tantalum cobalt germanide (TaCoGe) [Pnma] was studied in r²SCAN, where its heat of formation equals -0.36 eV per atom.

Rb4Fe3F12 [C2/m] was studied in r2SCAN+U, where its density of states effective mass for electrons equals 26 mₑ, its effective conduction band density of states (300 K) equals 3.3e+21 per cm³, its splitting between the lowest CB and the next like-spin CB equals 0.00 eV, its energy offset to the CBM of the other spin channel equals 1.79 eV, its valence band DOS mass equals 18 mₑ and its valence band effective density of states N_v at 300 K equals 1.8e+21 per cm³.